First-principles data

Formula & Space group & Functional & ΔH$_f$ [eV/atom] \\
\hline
tetragonal Au$_2$AsPSe$_8$ & P$\bar{4}$ & GGA-PBEsol & 0.1 \\